{"compound": "MoRb2Cs2O5", "space_group": "C2, no. 5", "method": "r²SCAN", "energy of formation [eV/atom]": -1.97}
{"compound": "MgNaSb", "space_group": "F-43m, no. 216", "method": "r²SCAN", "energy of formation [eV/atom]": -0.59}
{"compound": "FeLu2CF2", "space_group": "Immm, no. 71", "method": "r²SCAN+rVV10", "energy of formation [eV/atom]": -2.15}
{"compound": "TeO2", "space_group": "P3221", "method": "r²SCAN", "energy of formation [eV/atom]": -1.05, "observed": "TeO2 (P41212): formation enthalpy = -77.58 kcal/mol (291 K)"}
{"compound": "NiNaTe", "space_group": "P4/nmm, no. 129", "method": "r²SCAN+rVV10", "energy of formation [eV/atom]": -0.46}
{"compound": "CuPt2Li", "space_group": "Pmm2, no. 25", "method": "r²SCAN", "energy of formation [eV/atom]": -0.41}
{"compound": "In2Cd2Ba", "space_group": "I4/mmm, no. 139", "method": "r²SCAN", "energy of formation [eV/atom]": -0.43}
{"compound": "HfAs", "space_group": "P63/mmc", "method": "r²SCAN+rVV10", "energy of formation [eV/atom]": -1.13}
{"compound": "CaSb2S4", "space_group": "R-3m", "method": "optB86b-vdW", "energy of formation [eV/atom]": -0.83}
{"compound": "CaGeH", "space_group": "R-3m, no. 166", "method": "r²SCAN", "energy of formation [eV/atom]": -0.58}
{"compound": "Cd4CsAs3", "space_group": "P4/mmm, no. 123", "method": "r²SCAN+rVV10", "energy of formation [eV/atom]": -0.36}
{"compound": "SrAgSn", "space_group": "P63/mmc", "method": "r²SCAN+rVV10", "energy of formation [eV/atom]": -0.52}
{"compound": "NbO2I2", "space_group": "P-1, no. 2", "method": "r²SCAN+D4", "energy of formation [eV/atom]": -1.74}
{"compound": "TaBaO3", "space_group": "Pm-3m, no. 221", "method": "r²SCAN", "energy of formation [eV/atom]": -3.14}
{"compound": "LiRbTeO3", "space_group": "R3m, no. 160", "method": "r²SCAN", "energy of formation [eV/atom]": -1.61}
{"compound": "H2F5Cl", "space_group": "Cm, no. 8", "method": "r²SCAN+D4", "energy of formation [eV/atom]": -1.15}
{"compound": "CuNi2Ti", "space_group": "Pmmn, no. 59", "method": "r²SCAN", "energy of formation [eV/atom]": -0.33}
{"compound": "B4As2Cl4", "space_group": "Fdd2", "method": "r²SCAN+rVV10", "energy of formation [eV/atom]": -0.52}
{"compound": "Mg3TeF4", "space_group": "P-4m2", "method": "r²SCAN+rVV10", "energy of formation [eV/atom]": -3.01}
{"compound": "Ca2TlSbTe4", "space_group": "Cmmm, no. 65", "method": "rev-vdW-DF2", "energy of formation [eV/atom]": -0.94}
{"compound": "Mo2ScLiO8", "space_group": "P-3m1, no. 164", "method": "r²SCAN", "energy of formation [eV/atom]": -2.52}
{"compound": "YSCl", "space_group": "Pmmn, no. 59", "method": "r²SCAN+D4", "energy of formation [eV/atom]": -2.55}
{"compound": "ScYSe2", "space_group": "R-3m, no. 166", "method": "r²SCAN", "energy of formation [eV/atom]": -1.90}
{"compound": "Ru3NiLi2Si2", "space_group": "R3m, no. 160", "method": "r²SCAN", "energy of formation [eV/atom]": -0.41}